{"compound": "N_ad on acac/Ir(111) with an acac areal density of 3.1 nm⁻²", "system": "1.61 nm² cell, acac: acetylacetonate", "method": "RPBE//rev-vdW-DF2", "remark": "the same calculation in rev-vdW-DF2 missed its lab check on clean surfaces; the layer rearranges into a lower form than its reference; the search may have missed a lower arrangement of the layer; the clean surface's cell may differ in width", "change in adsorption energy relative to the clean surface (positive = weaker binding) [eV]": 0.37}
{"compound": "CHOH adsorbed on Ru(0001) precovered with 2,4-dimethylpentadienyl at 1.3 per nm²", "system": "1.59 nm² cell, dmpd: 2,4-dimethylpentadienyl", "method": "rev-vdW-DF2", "remark": "this method missed its lab check on clean surfaces; an adsorbed state may be short-lived; the clean surface's cell may differ in width", "change in adsorption energy relative to the clean surface (positive = weaker binding) [eV]": 0.16}